Computed values

one Ga atom on free-standing monolayer 1H-WSe2 with O in place of one Se of the upper face by rev-vdW-DF2 on r2SCAN+rVV10 geometries (remark: not checked against measurements) => penetration barrier from above, relative to the landing site 3.96 eV, energy barrier for penetration through the sheet from below, measured from the landing site 3.51 eV
one Ti atom on free-standing monolayer 1H-MoTe2 with one Te vacancy in the upper face by HSE06+rVV10 on r2SCAN+rVV10 geometries (remark: not checked against measurements; from below, a trap on the path costs more to leave; leaving the opening costs more; this method shows no barrier at that structure) => energy barrier for penetration through the sheet from below, measured from the landing site -0.02 eV
free-standing graphene membrane with a 21.8° 5-7 tilt grain boundary and one Br atom by HSE06-D3(BJ) on r2SCAN+rVV10 geometries (remark: r2SCAN+rVV10 missed the one such barrier measured; bonds of the sheet break open; a lower site may be missing; the atom probably desorbs more easily than it passes; partly strain, at r2SCAN+rVV10's lattice constant) => permeation barrier across the sheet relative to the landing site 11.02 eV
one Zr atom on free-standing monolayer h-BN with a 21.8° tilt boundary of pentagons and heptagons, with N-N bonds by RPBE on r2SCAN+rVV10 geometries (remark: not checked against measurements; a trap on the path costs more to leave; from below, a trap on the path costs more to leave; the highest hop lies on one face, not in the crossing; assumes that the spin changes freely) => penetration barrier from above, relative to the landing site 0.56 eV, energy barrier for penetration through the sheet from below, measured from the landing site 0.65 eV
isolated Zr atom on free-standing monolayer 1H-MoS$_2$ containing a tilt grain boundary of misorientation angle 21.8° made of 5- and 7-membered rings with Mo-Mo homoelemental bonds by rev-vdW-DF2 on r2SCAN+rVV10 geometries (remark: not checked against measurements; assumes that the spin changes freely; leaving the opening costs more) => through-sheet diffusion barrier from where the atom lands 2.09 eV
one P atom on free-standing 1H-MoS$_2$ monolayer containing one O_S substitution in the upper S sublayer by HSE06-D3(BJ) on r2SCAN+rVV10 geometries (remark: r2SCAN+rVV10 missed the one such barrier measured; bonds of the sheet break open; a trap on the path costs more to leave; the atom probably desorbs more easily than it passes; partly strain, at r2SCAN+rVV10's lattice constant) => barrier to pass through the sheet from where it lands, from above 3.45 eV, penetration barrier from the landing site, approaching from below 2.94 eV
Sr adatom on freestanding 1H-MoS$_2$ (monolayer) with one Mo atom substituted by Re by RPBE on r2SCAN+rVV10 geometries (remark: not checked against measurements) => through-sheet diffusion barrier from where the atom lands 7.85 eV
one Cl atom on free-standing monolayer 1H-WSe2 with one Se vacancy in the upper face by RPBE-D3(0) on r2SCAN+rVV10 geometries (remark: r2SCAN+rVV10 missed the one such barrier measured; bonds of the sheet break open; the atom probably desorbs more easily than it passes; partly strain, at r2SCAN+rVV10's lattice constant) => barrier to pass through the sheet from where it lands, from above 6.72 eV, penetration barrier from the landing site, approaching from below 5.25 eV
one rhenium atom on an unsupported 1H-NbS$_2$ monolayer with a pair of sulfur vacancies stacked directly above one another in the two faces by RPBE on rev-vdW-DF2 geometries (remark: not checked against measurements) => through-sheet diffusion barrier from where the atom lands 2.10 eV
one Cr atom on free-standing monolayer 1H-MoS2 with two S vacancies, one in each face and as close as they can be, at 6% biaxial tension by r2SCAN+rVV10 (remark: not checked against measurements; assumes that the spin changes freely; leaving the opening costs more) => through-sheet diffusion barrier from where the atom lands 0.95 eV
one Ta adatom on freestanding perfect 1H-WSe$_2$ monolayer with the in-plane lattice expanded by 4% biaxially by RPBE on r2SCAN+rVV10 geometries (remark: not checked against measurements; may not be converged; a trap on the path costs more to leave) => through-sheet diffusion barrier from where the atom lands 0.75 eV